We ran r2SCAN-D4/SMD//B3LYP-D4 on Si-C bond breaking in the Si(CH₂SiH₃)₂F-CH₂SiH₃ model cluster for SiC or SiCO (etch species: OH⁻, solvent: water) (3 further explicit waters, etchant at 1 mol/L, associative path) (remark: this method missed its lab check) and found that its G(reactant complex) − G(separated reactants) at 25 °C is 31.3 kJ mol⁻¹, its ΔG_TS1 relative to the sum of the isolated reactants (Si–O bond making, T = 25 °C) is 46.8 kJ mol⁻¹, its ΔGIM relative to the sum of the isolated reactants (adduct intermediate, T = 25 °C) is 19.7 kJ mol⁻¹, its ΔG of TS2 vs. separated reactants (Si–C cleavage + H transfer, 25 °C) is 102.4 kJ mol⁻¹ and its relative free energy of the product complex (PC) at 25 °C, with the sum of the isolated reactants set to zero is -92.1 kJ mol⁻¹.
We ran r²SCAN on single hydrogen atom at an oxygen vacancy site in amorphous In-Ga-Zn oxide, cation ratio In:Ga:Zn = 2:1:3 (Fermi level at the conduction band minimum, against ½O2 and ½H2) (remark: a learned potential made the glass; not checked against measurements; some of its traps are shallow in r2SCAN, and may ionise in a larger cell) and found that its standard deviation of the defect formation energy across sites (q = -1) is 0.56 eV.
When the removal of one surface atom as MoF6(g) on monolayer MoS2, after adsorbing 5.7 F per nm² (1.40 nm² cell) is calculated with rev-vdW-DF2//r2SCAN+rVV10 (remark: not checked against measurements; a rebuilt layer, which a real surface needn't reach; an upper bound; its electronic state is in doubt), the E_rem, lowest value among the sites found, any ligands sourced from the surface is -0.99 eV.
When Zr5Pb3 in P63/mcm (r2SCAN structure) is calculated with r2SCAN + Boltzmann transport with a constant mean free path (remark: this method missed its lab check; a component's sign depends on the scattering that is assumed; the bands' parts of the mean Hall coefficient nearly cancel, so unequal scattering could change even its sign), the ordinary low-field Hall coefficient RH for B ∥ a at 295 K (negative for electrons) is -2.82 ×10⁻¹⁰ m³/C, the weak-field ordinary Hall constant at 295 K for a c-axis field (positive if hole-like) is 7.95 ×10⁻¹⁰ m³/C and the directional mean of the ordinary Hall coefficient for ωcτ ≪ 1 at 295 K (RH < 0 for electrons) is 0.767 ×10⁻¹⁰ m³/C.
We ran optB88-vdW//rev-vdW-DF2 on the WCl₄ adsorbate on W(110) (remark: the same calculation in rev-vdW-DF2 missed its lab check) and found that its adsorption energy (negative values indicate binding) is -5.30 eV and its formation energy E_f with respect to solid tungsten and gaseous HCl and H₂ is -5.46 eV.
When the band of the rock of CH3 bonded to Si (the highest in wavenumber of 3 such; 3 modes per cell) at the reacting site after the step N-H* + SiMe3(NMe2) → N-SiMe3* + HNMe2 on silicon (100)-(2×1) surface with one NH₂ group and one hydrogen atom per dimer and the groups lined up on one side of the row (1.2 nm² cell) is calculated with r2SCAN+rVV10 (remark: the product may have lower forms), the minimum harmonic wavenumber among the band's modes is 840 cm⁻¹ and the harmonic frequency ω of the band's highest-frequency mode is 863 cm⁻¹.
When Br at the C position in 4H-SiC in P6₃mc, No. 186 (on the 2b site with 4 Si neighbours at a mean 1.88 Å) is calculated with HSE06, the 0–0 transition energy for hole capture starting from charge state +2 is 1.79 eV, the reorganisation energy λ for hole capture by a centre of charge +2 is 0.44 eV, the average phonon energy for hole capture in charge state +2 is 73 meV, the Huang–Rhys factor (lower bound) for hole capture in the +2 charge state is 6.1, the classical barrier ΔEb for non-radiative hole capture in the +2 charge state is 1.02 eV and the vertical emission energy for radiative hole capture by the +2 state is 1.35 eV.
We ran r2SCAN+rVV10 on single Bi atom on Te-deficient freestanding monolayer 1H-MoTe₂, one Te atom removed from the top surface (where it lands from below) and found that its q_Bader(Bi) is 0.25 e, its m_Hirshfeld(Bi) is 1.80 μB, its N↑ − N↓ is 1 μB and its minimum Bi–Te distance is 2.92 angstrom.
When H at an interstitial site in amorphous In-Ga oxide (In:Ga = 1:2 at. ratio) (180-atom sample no. 6) is calculated with HSE06 (relaxed in HSE06) + transition-state theory with r2SCAN prefactors (remark: a learned potential made the glass; the activation energy is too high, to judge by measurements), the log10 of the effective defect diffusivity in cm²/s at 100 °C, Fermi level at the conduction band minimum, including trapping at charge -1 is -17.3, the log10 of the effective defect diffusivity in cm²/s at 200 °C, Fermi level at the conduction band minimum, including trapping at charge -1 is -14.0, the log10 of the effective defect diffusivity in cm²/s at 300 °C, Fermi level at the conduction band minimum, including trapping at charge -1 is -11.9 and the log10 of the effective defect diffusivity in cm²/s at 400 °C, Fermi level at the conduction band minimum, including trapping at charge -1 is -10.4.
When the short-circuited Mo(110)/Pca2_1-Hf₀.₅Zr₀.₅O₂(001)/Mo(110) heterostructure (8 cation planes thick, ordered alloy, bcc Mo strained to fit the film, abrupt single-domain model, polarization counted from cubic fluorite, with 1/2 O added and 1/2 H added for each outermost cation at its top interface) is calculated with LDA on r2SCAN+rVV10 geometries (remark: not checked against measurements), the difference in electron barrier height averaged over both contacts (upward minus downward polarisation) is -0.05 eV and the energy asymmetry between the polar states, E(Pup) − E(P_down) is -0.07 J/m2.
When the etch step *CuCl + *Cl → CuCl2(g) (the Cu is an adatom, and takes Cl from the terrace) on Cu(100) at a terrace loading of 3.9 Cl/nm² (1.01 nm² cell) is calculated with rev-vdW-DF2//r2SCAN+rVV10 (remark: not checked against measurements), the ΔEr for forming the adsorbed products, before they desorb is -0.13 eV.
When F on O's site in a stack of amorphous HfO2 and amorphous SiO2 between TiN(001) electrodes with 1.7 more O per nm² (2.1 Å from the electrode's outer plane at interface 2 (with the amorphous SiO2), at a site bonded to 1 Si + 1 Ti, 8.6×10¹³ per cm²) is calculated with HSE06 (remark: one site in one model; not checked against measurements), the E_form (EF = electrode Fermi level, μ referenced to molecular F₂ and O₂) is -0.09 eV.
When chain-C6(ad) → 2 CCC(ad) on the Al termination of Al₃Ti(110) (chain-C6: a chain of bare carbon atoms) is calculated with harmonic transition-state theory on optB88-vdW//rev-vdW-DF2 (remark: the same calculation in rev-vdW-DF2 missed its lab check on barriers; the surface itself rearranges), the log₁₀ of the forward rate constant kf (s⁻¹) at 200 °C is 10.8, the log₁₀ of the forward rate constant kf (s⁻¹) at 300 °C is 11.2, the log₁₀ of the forward rate constant kf (s⁻¹) at 400 °C is 11.4 and the log10 of the backward rate constant in site⁻¹ s⁻¹ at 300 °C and unit coverages is -5.8.
We ran transition-state theory on optB88-vdW//r2SCAN+rVV10 on the reaction [CH3S]* + Ru(EtCp)2 → EtCp* + [CH3S]Ru(EtCp) (Ru(EtCp)2 = bis(ethylcyclopentadienyl)ruthenium) at a full inhibitor layer of methanethiol (bound by MeSH → CH3S* + ½ H2; 6.3 per nm²) on bare (0001) face of ruthenium (1.57 nm² cell, gas at 10 Pa) (remark: not checked against measurements; from a constrained structure, not a true saddle; with estimated vibrations) and found that its log10(k/s⁻¹) from the adsorbed state at 250 °C is -27.3.
When wurtzite AlN with 33.3% In on the cation sublattice ((0001) film at -1% biaxial strain, one quasi-random Al32In16N48 cell, lowest unconstrained path found for polarization reversal in 48 formula units) is calculated with r2SCAN+rVV10, the V/N_cation at the transition state is 24.03 Å^3, the c/a ratio at the transition state is 1.679 and the computed electronic band gap (at the transition state) is 2.12 eV.
We ran vdW-DF2 on (3-aminopropyl)triethoxysilane adsorbed on bare TiN(100) (coverage 0.56 per nm², intact) (remark: the same calculation in r2SCAN+rVV10 missed its lab check) and found that its E_ads (negative for stable adsorption) is -1.80 eV.
We ran PBEsol on r2SCAN geometries on the APB on (110) in BN in F4̄3m, No. 216 (after sliding sideways from the ideal structure, under 2% tensile biaxial strain in the plane) (remark: not checked against measurements) and found that its fault energy per unit area is 5493 mJ/m².
We ran r2SCAN on HSE06 geometries on a Zn antisite on the Ga site in InGaZnO₄ in P2/m, No. 10 (Ga and Zn ordered in rows, charge 0, spin 1/2, about Cs symmetry, nucleus: O with 1 Ga at 1.94 Å and 3 In at 2.21 to 2.25 Å, 2.73 Å from the atom with the most spin) (remark: in a test radical the isotropic part was over 25% off the all-electron value) and found that its a_iso(¹⁷O) is -0.38 MHz and its A_dip(¹⁷O) (A∥ = A_iso + 2A_dip) is -4.00 MHz.
When wurtzite AlN with 8.33% Gd on the cation sublattice ((0001) film at 0% biaxial strain, one quasi-random Al44Gd4N48 cell, uniform polarization reversal through the layered hexagonal structure) is calculated with r2SCAN+rVV10 (remark: this method missed its lab check; real films switch at far lower fields), the Ec (intrinsic, max. path slope, forward) is 35.3 MV/cm and the ideal coercive field from the steepest point of the switching energy profile, backward is 35.2 MV/cm.
When Au on Al's site in alpha-Al2O3 in R-3c (in its lowest form at each charge) is calculated with r²SCAN (remark: the supercell may bias an open shell's anisotropy; not checked against measurements), the strain derivative of the formation energy in charge state 0 under tensile biaxial strain in the (001) plane is -303 meV/% and the slope of defect formation energy vs. axial tensile strain, uniaxial stress in the [100] direction, q = 0 is -107 meV/%.
When the rutile modification of TiO₂ ((111) film strained 25% of the way to the lattice of MoO2, space group C2/c, the ideal rutile cell's axes a ≤ b, single domain at 0 K and fixed strain) is calculated with PBEsol (remark: the same calculation in r2SCAN+rVV10 missed its lab check; undoped rutile TiO2 comes out much too soft), the isotropic average of the static dielectric tensor is 300, the out-of-plane ε(0) is 360, the total (electronic + ionic) dielectric constant along a is 185, the static dielectric tensor component εbb is 185 and the static dielectric constant along c is 530.
We ran LAK on r2SCAN geometries on an In atom (neighbours O at 2.08, 2.20, 2.25, 2.32, 2.33 and 2.34 Å; nearest metal Ga at 3.04 Å; 4.57 Å from the defect) at an O vacancy (charge +1; the missing O was bonded to 2 In and 2 Ga; nearest metals Ga at 1.9 Å, In at 2.3 Å, Ga at 2.5 Å, In at 2.8 Å and In at 3.6 Å) in amorphous In-Ga-Zn oxide (In:Ga:Zn = 2:3:1) (remark: not checked against measurements; a learned potential made the glass; it may ionize in a larger cell; the isotropic part lacks core polarization; this form is never the stable one in HSE06) and found that its ¹¹⁵In Fermi contact hyperfine coupling is 55.2 MHz, its weakest principal hyperfine coupling to the indium-115 nucleus is 54.4 MHz, its intermediate-magnitude principal value of the ¹¹⁵In hyperfine tensor is 54.4 MHz and its largest-magnitude eigenvalue of the In-115 hyperfine matrix is 56.7 MHz.
We ran r2SCAN+rVV10 on O₃ adsorbed on the clean α-MoO₃(010) surface (coverage 0.77 per nm², intact) and found that its E_ads (negative for stable adsorption) is -0.26 eV.
We ran optB88-vdW//rev-vdW-DF2 on the reaction MoCp2* → Mo(Cp)* + (Cp)* on Mo(110) (remark: this method puts whole depositions too far uphill) and found that its ΔrE for separately adsorbed species is -0.06 eV.